Compound; Space group; System; Method; Surface formation energy [J m⁻²]
hexagonal Sr-Cu-Bi compound SrCuBi(11-20) surface; P63/mmc; t_film = 9.2 Å; MACE-MPA-0 (machine-learned potential); 0.67